Computed values

At the r2SCAN meta-GGA level, ZrTi3Ru4 (space group Pmmm, no. 47) shows a mean imaginary part of the interband dielectric function from 800 to 2500 nm of 20.

According to r2SCAN meta-GGA, Sc12MoC7 (space group R-3, no. 148) has a mean imaginary part of the interband dielectric function from 800 to 2500 nm of 21.

According to r2SCAN meta-GGA, Ti4MoRu3 (space group P4/mmm, no. 123) has a mean imaginary part of the interband dielectric function from 800 to 2500 nm of 28.

According to r2SCAN meta-GGA, Zr5Si2As (space group I4/mcm, no. 140) has a mean imaginary part of the interband dielectric function from 800 to 2500 nm of 34.

According to r2SCAN meta-GGA, La2Rh2Ga (space group C2/c, no. 15) has a mean imaginary part of the interband dielectric function from 800 to 2500 nm of 39.

At the r2SCAN meta-GGA level, Zr4InGe (space group P4/mcc, no. 124) shows a mean imaginary part of the interband dielectric function from 800 to 2500 nm of 32.

At the r2SCAN meta-GGA level, TmV6Sn6 (space group P6/mmm, no. 191) shows a mean imaginary part of the interband dielectric function from 800 to 2500 nm of 38.

According to r2SCAN meta-GGA, Cu3Ag (space group P-1, no. 2) has a mean imaginary part of the interband dielectric function from 800 to 2500 nm of 3.9.

According to r2SCAN meta-GGA, MgFe2B4 (space group Immm) has a mean imaginary part of the interband dielectric function from 800 to 2500 nm of 34.

According to r2SCAN meta-GGA, CaNiAgGe2 (space group I-4m2, no. 119) has a mean imaginary part of the interband dielectric function from 800 to 2500 nm of 19.

At the r2SCAN meta-GGA level, CrHfN2 (space group R-3m, no. 166) shows a mean imaginary part of the interband dielectric function from 800 to 2500 nm of 6.4.

At the r2SCAN meta-GGA level, Sc2RuZn4 (space group P4/nmm, no. 129) shows a mean imaginary part of the interband dielectric function from 800 to 2500 nm of 31.